| crystal | symmetry | system | functional | result |
|---|---|---|---|---|
| Mo2Se3Te | Pmn21 | - | PBE+D3(BJ) | lattice parameter along the a axis 3.331 Å; lattice constant b 13.10 Å; lattice parameter c 5.757 Å; ρ_calc 7.357 g/cc; average nearest-neighbor distance ⟨d_NN⟩ 2.560 Å |
| ordered Al2Ge0.5Si0.5S5 | #31 | biaxial ε_∥ = +0.8%, (001) plane | DFT (PBE) | lattice parameter along the a axis 7.237 Å; lattice constant b 10.05 Å; lattice parameter c 9.743 Å; ρ_calc 2.481 g/cc; average nearest-neighbor distance ⟨d_NN⟩ 2.232 Å; shortest Al–X distance (X in the first shell) 2.248 Å |